| compound | symmetry | case | functional | remark | emission width at 0 K (hole capture at charge +1) [eV] |
|---|---|---|---|---|---|
| monoclinic HfO<sub>2</sub> | #14 | H–H defect pair (H<sub>i</sub>–H<sub>i</sub>), spin magnetic moments of 0 and 1 μB in charge states +2 and +1, respectively | HSE06 | one charge is never the lowest (negative U); the pair isn't bound at some charges; the host also self-traps holes; such values missed their lab check | 0.54 |